When an inhibitor layer of (dimethylamino)trimethylsilane (bound by SiMe3(NMe2) → SiC5H14N* + ½ H2) on bare W(110) slab (1.48 nm² cell) is calculated with r2SCAN+rVV10 (remark: this method missed its lab check on layers' densities and losses), the reaction energy per added molecule (from 0 to 0.7 per nm²) is -1.63 eV, the reaction energy per added molecule (from 0.7 to 1.3 per nm²) is -1.38 eV, the reaction energy per added molecule (from 1.3 to 2 per nm²) is -1.27 eV and the reaction energy per added molecule (from 2 to 2.7 per nm²) is -0.07 eV.
We ran optB88-vdW on rev-vdW-DF2 geometries on an ordered monolayer of the phosphonic acid C12H11O3P (R-PO(OH)2 → RPO3H* + H*, R = biphenyl-4-yl, H* on a surface anion) on adsorbate-free monoclinic HfO2(001) surface (remark: not checked against measurements; a small difference, which magnifies errors; at one density or more, includes a rearrangement of the surface; at one density or more, protons moved, so the layer isn't quite the equation's product) and found that its reaction energy per added molecule (on going from 2.53 to 3.79 per nm², negative if favourable) is -4.1 eV.
When an ordered monolayer of the sulfonic acid C18H38O3S (R-SO3H → RSO3* + ½ H2, R = octadecyl) on unmodified ruthenium (0001) is calculated with rev-vdW-DF2 (remark: not checked against measurements; a small difference, which magnifies errors), the reaction energy per added molecule (on going from 3.17 to 3.97 per nm², negative if favourable) is -3.7 eV and the reaction energy per added molecule (on going from 3.97 to 4.54 per nm², negative if favourable) is -3.3 eV.
We ran r2SCAN+rVV10 on an inhibitor layer of butanethiol (bound by BuSH → C4H9S* + ½ H2) on bare Mo(110) (1.54 nm² cell) (remark: this method missed its lab check on layers' densities and losses) and found that its reaction energy per added molecule (from 3.9 to 4.6 per nm²) is -2.48 eV, its reaction energy per added molecule (from 4.6 to 5.2 per nm²) is -2.15 eV, its reaction energy per added molecule (from 5.2 to 5.9 per nm²) is -2.35 eV and its reaction energy per added molecule (from 5.9 to 6.5 per nm²) is -0.08 eV.
When an inhibitor layer of pyrrole (bound by pyrrole + OH* → C4H4N* + H2O) on amorphous SiO2 with 4.1 OH per nm² (1.45 nm² cell) is calculated with optB88-vdW//r2SCAN+rVV10 (remark: r2SCAN+rVV10 missed its lab check on layers' densities and losses; one patch of a glass that a learned potential made; the full layer is unfavourable at 200 °C and 100 Pa; the slab has a lower form; this layer may not form), the reaction energy per added molecule (from 2.1 to 2.8 per nm²) is 0.61 eV and the reaction energy per added molecule (from 2.8 to 3.4 per nm²) is 1.03 eV.
We ran optB88-vdW//r2SCAN+rVV10 on an inhibitor layer of hexanethiol (bound by HexSH → C6H13S* + ½ H2) on bare Cu(111) slab (1.48 nm² cell) (remark: r2SCAN+rVV10 missed its lab check on layers' densities and losses) and found that its reaction energy per added molecule (from 4 to 4.7 per nm²) is -1.52 eV, its reaction energy per added molecule (from 4.7 to 5.4 per nm²) is -1.33 eV, its reaction energy per added molecule (from 5.4 to 6.1 per nm²) is -1.78 eV and its reaction energy per added molecule (from 6.1 to 6.7 per nm²) is 2.32 eV.
We ran BEEF-vdW on rev-vdW-DF2 geometries on an ordered monolayer of the phosphonic acid C11H25O3P (R-PO(OH)2 → RPO3H* + H*, R = undecyl, H* on a surface anion) on unmodified Cu2O (111) surface (remark: not checked against measurements; a non-stoichiometric surface may be more stable; a small difference, which magnifies errors; at one density or more, not every molecule is bonded to the surface; at one density or more, protons moved, so the layer isn't quite the equation's product; at one density or more, includes a rearrangement of the surface) and found that its reaction energy per added molecule (on going from 3.23 to 4.84 per nm², negative if favourable) is -1.1 eV.
When an ordered monolayer of the alcohol C4H10O (R-OH → RO* + H*, R = butyl, H* on a surface anion) on adsorbate-free α-Al2O3(0001) is calculated with rev-vdW-DF2 (remark: not checked against measurements; a small difference, which magnifies errors; at one density or more, protons moved, so the layer isn't quite the equation's product; at one density or more, a surface atom has sunk, which raises the work function, and another form may be as low), the reaction energy per added molecule (on going from 2.56 to 3.41 per nm², negative if favourable) is -1.9 eV and the reaction energy per added molecule (on going from 3.41 to 5.11 per nm², negative if favourable) is -1.6 eV.
We ran ωB97M-V//r2SCAN+rVV10 on an inhibitor layer of ethanol (bound by EtOH + OH* → C2H5O* + H2O) on a-WO3 surface (4.1 OH nm⁻²) representing the native oxide of tungsten (1.46 nm² cell) (remark: r2SCAN+rVV10 missed its lab check on layers' densities and losses; another form might fill its gaps; one patch of a glass that a learned potential made; this layer may not form) and found that its reaction energy per added molecule (from 2.7 to 3.4 per nm²) is -0.05 eV and its reaction energy per added molecule (from 3.4 to 4.1 per nm²) is 0.17 eV.
When an inhibitor layer of butylphosphonic acid (bound by BuPO3H2 + H* → PC4H10O3* + H2) on Si(100)-(2×1) with two H per dimer, one on each dimer atom (1.18 nm² cell) is calculated with optB88-vdW//r2SCAN+rVV10 (remark: r2SCAN+rVV10 missed its lab check on layers' densities and losses; this layer may not form), the reaction energy per added molecule (from 5.1 to 5.9 per nm²) is 1.02 eV.
When an ordered monolayer of the thiol C4H10S (R-SH → RS* + H*, R = butyl, H* on a surface anion) on bare rutile TiO2(110) is calculated with BEEF-vdW on rev-vdW-DF2 geometries (remark: not checked against measurements; sensitive to the slab's thickness; a small difference, which magnifies errors; at one density or more, not every molecule is bonded to the surface; at one density or more, protons moved, so the layer isn't quite the equation's product), the reaction energy per added molecule (on going from 3.49 to 5.23 per nm², negative if favourable) is -0.2 eV.
When an ordered monolayer of the phosphonic acid C6H7O3P (R-PO(OH)2 → RPO3H* + ½ H2, R = phenyl) on unmodified tantalum (110) is calculated with rev-vdW-DF2 (remark: not checked against measurements; a small difference, which magnifies errors), the reaction energy per added molecule (on going from 3.72 to 4.35 per nm², negative if favourable) is -3.0 eV.